First-principles data

crystal & space group & functional & remark & mixing energy relative to NaLa$_{2}$TaO$_{6}$ and NaLa$_{2}$TaS$_{6}$ in the P21/c structure [meV atom⁻¹] \\
\hline
TaLa$_{2}$NaS$_{3}$O$_{3}$ & Pc & LDA & doubtful: it includes the strain energy of another functional's geometry & 43.98 \\